Simulation summary

At the r2SCAN level, NiIrCu [Cmcm] shows a mean Bader charge on nickel atoms of 0.18 e, a mean Bader charge on iridium atoms of -0.31 e and a mean Bader charge on copper atoms of 0.13 e.
According to r2SCAN, LaCoN [P42/mmc, #131] has a mean Bader charge on lanthanum atoms of 1.61 e, a mean Bader charge on cobalt atoms of -0.02 e and a mean Bader charge on nitrogen atoms of -1.59 e.
At the r2SCAN level, LaScNi2Al4 [Amm2] shows a mean Bader charge on lanthanum atoms of 1.24 e, a mean Bader charge on scandium atoms of 1.51 e, a mean Bader charge on nickel atoms of -2.99 e and a mean Bader charge on aluminum atoms of 0.81 e.
According to r2SCAN+U, Mn3V2Si3O12 [P-1, #2] has a mean Bader charge on manganese atoms of 1.59 e, a mean Bader charge on vanadium atoms of 2.01 e, a mean Bader charge on silicon atoms of 3.30 e and a mean Bader charge on oxygen atoms of -1.56 e.